DFT results

GeSe₂ (germanium diselenide) [Pbcn]; HISS (remark: doubtful); computed band gap 0.3 eV [observed: GeSe2 (amorphous): optical gap = 2.2 eV (optical absorption)]
MnP-type nickel germanide, +3% [010] uniaxial strain; DFT (LDA); density of states within about 0.2 eV of the Fermi level 0.333 states/eV per atom
MgPtO₃ [Cmcm]; GAM; formation energy -1.0 eV per atom
ScInZr₂B₄ [Cmmm]; DFT-HSE06; density of states within about 0.2 eV of the Fermi level 0.479 states/eV per atom
Ti₅WC₃ [P3m1]; r2SCAN+SOC (remark: doubtful); density of states within about 0.2 eV of the Fermi level 0.710 states/eV per atom
TiSi₂C₃ [P6₃mc], +2% [0001] uniaxial strain; DFT-r2SCAN; volume 11 Å³ per atom
FeCo₂Ga₄ [I4/mmm]; BEEF-vdW; net magnetic moment 0.0 μB per atom
PtSeTe [P3̄m1], -1.5% [11̄00] uniaxial strain; HSE06+D3(BJ); lowest optical phonon at the zone centre (negative if imaginary) 50.79 cm⁻¹
K₂TeCl₄I₂ [I4/mmm], 4.5 GPa; DFT-HSE06; computed band gap 1.8 eV
Fe₂Al₃Ga [C2]; CHGNet 0.3.0 (machine-learned potential) (remark: without LO-TO splitting); highest zone-center phonon frequency 373 cm⁻¹
Rb₄MgP₂ [R3̄m]; r2SCAN+SOC; volume 41 Å³ per atom
B₂In₂PAs₃ [Cm]; DFT-HSE06 (remark: doubtful); computed band gap 0.2 eV